Formula & Space group & Case & Functional & Result \\
\hline
Ni2PAs & C2/m & (010) surface, 8.7 Å film & DFT (PBEsol) & average nearest-neighbor distance 2.223 Å; film thickness t from the outermost nuclear positions 7.217 Å; shortest interatomic distance 2.124 Å \\
delafossite PdCoO$_2$ & R$\bar{3}$m & (11$\bar{2}$0) face, slab thickness = 4.2 Å & DFT (LDA) & average nearest-neighbor distance 1.841 Å; film thickness t from the outermost nuclear positions 2.712 Å; shortest interatomic distance 1.796 Å \\
Sb & - & (10-11) film, about 11 Å thick, with Ge for the outermost Sb & DFT (PBE) & average nearest-neighbor distance 2.860 Å; thickness t measured between outermost atomic centres 8.707 Å; distance from a substituent to the closest unsubstituted atom of the slab 2.829 Å \\
rutile WO$_2$ & P4$_2$/mnm & (001) face, slab thickness = 6.7 Å & DFT (PBEsol) & average nearest-neighbor distance 1.929 Å; film thickness t from the outermost nuclear positions 5.164 Å; shortest interatomic distance 1.900 Å \\
4H-Cu & P63/mmc & (0001) surface, 6.3 Å film & DFT (PBE) & average nearest-neighbor distance 2.551 Å; film thickness t from the outermost nuclear positions 4.143 Å; shortest interatomic distance 2.551 Å \\
ordered PtGe$_{0.5}$Si$_{0.5}$ & P2$_1$/m & (010) face, slab thickness = 7.3 Å & DFT (PBEsol) & average nearest-neighbor distance 2.395 Å; film thickness t from the outermost nuclear positions 5.870 Å; shortest interatomic distance 2.347 Å \\
NbV & Cmmm & (010) face, slab thickness = 9.3 Å & DFT (PBE) & average nearest-neighbor distance 2.651 Å; film thickness t from the outermost nuclear positions 6.938 Å; shortest interatomic distance 2.627 Å \\
L12 Pt$_3$Mn & - & (111) face, slab thickness = 4.5 Å & DFT (PBE) & average nearest-neighbor distance 2.729 Å; film thickness t from the outermost nuclear positions 2.261 Å; shortest interatomic distance 2.724 Å \\